DFT results

Task: estimate the DFT (PBEsol) result for W2Fe3Si in P63/mmc.
Answer: volume per atom 12.0 Å^3/atom

Task: estimate the vdW-DF2 result for ScPt6In in P4/mmm.
Answer: volume per atom 18.0 Å^3/atom

Q: What does DFT (PBEsol) give for In4PAsSb2 in P3m1?
A: The volume per atom is 30.6 Å^3/atom.

Task: estimate the DFT (PBEsol) result for Cr8Ru5 in R-3m.
Answer: volume per atom 12.2 Å^3/atom

Task: estimate the DFT (PBEsol) result for TaCo6Al5 in Cmmm.
Answer: volume per atom 11.8 Å^3/atom

Q: What does DFT (PBEsol) give for Ga5Ge in Cmmm?
A: The volume per atom is 17.9 Å^3/atom.

Q: What does hybrid DFT (HSE06) give for Ti2MnRh2AuAlGa in I212121?
A: The volume per atom is 14.1 Å^3/atom.

Q: What does MACE-MPA-0 (machine-learned potential) give for MgHf3ZrN5 in Cm?
A: The volume per atom is 11.5 Å^3/atom.